DFT results

| compound | case | functional | remark | transition-state Bader charge of the reacting Ru atom [e] | transition-state Bader charge of the reacting C atom [e] | transition-state Bader charge of the reacting H atom [e] |
|---|---|---|---|---|---|---|
| bare Ru(0001) slab | reaction HfCp(NMe2)3 → C11H22HfN3* + H* (by C-H scission; HfCp(NMe2)3 = (cyclopentadienyl)tris(dimethylamido)hafnium) at a full inhibitor layer of butyl(dimethylamino)dimethylsilane (bound by SiMe2(nBu)(NMe2) → SiC8H20N* + ½ H2; 1.9 per nm²), lateral cell area: 1.57 nm² | r2SCAN+rVV10 | the inhibitors move aside, over an unknown barrier | -0.06 | 0.40 | -0.17 |